Crystal, Symmetry, Theory, Formation energy from the elements [eV per atom]
cubic BaWF₆, Fm3̄m, PET-MAD-S 1.6 (machine-learned potential), -3.11